DFT results

Crystal, System, Theory, Result
gas-phase reaction MoH2Cp2 + Si(NH2)4 → MoH(NHSi(NH2)3)Cp2 + H2, second reactant: a molecular model of an amino group; surface modeled: silicon nitride, ωB97X-D3(BJ), "r(Mo–N) for the bond formed in the first product 2.09 angstrom; Mayer bond order (MBO) of the newly formed Mo–N bond in the first product 0.80; Hirshfeld partial charge on the Mo atom of the first product 0.49 e; r(H-H) for the newly formed bond in product 2 0.76 angstrom; H–H Mayer bond order (newly formed bond, second product) 1.00"
product complex of the gas-phase ligand exchange Mo((CH3)3CN)2(N(CH3)2)2 + AlH3 → MoH((CH3)3CN)2(N(CH3)2) + AlH2(N(CH3)2), singlet state, ωB97X-D3(BJ), Mo–N distance (bond broken in the reaction) 2.24 angstrom; bond order (Mayer) of the Mo–N bond broken on going from reactants to products 0.50; Al–H distance (bond broken in the reaction) 4.05 angstrom; bond order (Mayer) of the Al–H bond broken on going from reactants to products 0.00; Mo–H distance (bond formed in the reaction) 1.71 angstrom; Mo-H Mayer bond order (bond formed by the reaction) 0.84
gas-phase reaction Mo(NH₂)Cl₄ + NH₃ → Mo(NH₂)₂Cl₃ + HCl, -, ωB97X-D3(BJ), r(Mo–N) for the bond formed in the first product 1.91 angstrom; Mayer bond order (MBO) of the newly formed Mo–N bond in the first product 1.25; Hirshfeld partial charge on the Mo atom of the first product 0.72 e; r_H–Cl (new bond in product 2) 1.28 angstrom; Mayer bond index for the H-Cl bond formed in the second product 0.99
product complex of the gas-phase reaction Mo((CH3)3CN)2(N(CH3)2)2 + SiH3OH → Mo((CH3)3CN)2(N(CH3)2)(OSiH3) + HN(CH3)2, "singlet; second reactant: a molecular model of a lone silanol, in its smallest model; surface modeled: silica", ωB97X-D3(BJ), Mo–N distance (bond broken in the reaction) 2.54 angstrom; bond order (Mayer) of the Mo–N bond broken on going from reactants to products 0.31; H–O distance (bond broken in the reaction) 2.14 angstrom; bond order (Mayer) of the H–O bond broken on going from reactants to products 0.00; Mo–O distance (bond formed in the reaction) 1.98 angstrom; Mo-O Mayer bond order (bond formed by the reaction) 0.64